Q: What does r2SCAN give for γ-Li2BeSiO4?
A: The hole effective mass along the a axis is 1.9 m0, the c-axis hole effective mass is 2.9 m0 and the m*_h,b is 4.4 m0.

Q: What does r²SCAN+rVV10 give for CsCdAuTe2 in Cmme?
A: The m*_h,b is 0.41 m0, the c-axis hole effective mass is 1.0 m0 and the hole effective mass along the a axis is 1.4 m0.